First-principles data

compound	system	functional	outward z-displacement of AlH at time 114.55 fs [Å]
initially clean Al(111) with 3.6 H atoms added per nm²	recoil ejection of AlH from the surface, kick along the outward normal to the group AlH as a whole, which has 6 Al-Al bonds to the surface and whose Al lies 1.61 Å below the highest atom, 0.83 nm² cell at 0 K, one trajectory after a recoil of 3.645 eV	r2SCAN molecular dynamics	3.51